Simulation summary

Formula	Symmetry	Case	Functional	Result
Sb₂O₅	Cmcm, orthorhombic	antimony-121 Mössbauer spectra	r2SCAN meta-GGA	chemical isomer shift of antimony with respect to InSb 7.68 mm/s; Mössbauer quadrupole coupling of antimony -7.23 mm/s; antimony electric field gradient (Vzz) 16.5 ×10²¹ V/m²; asymmetry parameter η of the Sb EFG tensor 0.54
La2Rh3In5	Cmc21	-	r2SCAN meta-GGA	mean Bader charge on lanthanum atoms 1.42 e; mean Bader charge on rhodium atoms -1.15 e; mean Bader charge on indium atoms 0.12 e